DFT results

[DFT (r2SCAN)] tetragonal CuScTe2 (I-42d): density = 4.962 g/cm³, mean distance to the nearest neighbour = 2.659 Å, lattice constant a = 6.242 Å, lattice constant c = 12.49 Å, mean distance from the Sc site to its 4 nearest neighbours = 2.804 Å